reaction Rh(Me-amd)(CO)2* → Rh(CO)2* + Me-amd* on Rh(111) precovered with 7.6 CO per nm², 1.57 nm² cell, Me-amd: N,N'-dimethylacetamidinate
functional: rev-vdW-DF2
r(Rh···N) of the scissile bond in the transition structure: 3.33 Å
magnitude of the imaginary frequency at the transition state in the rigid-slab approximation: 44 cm^-1
q_ads(TS), net Bader charge: -0.05 e
ZPE difference between transition state and initial state: -0.05 eV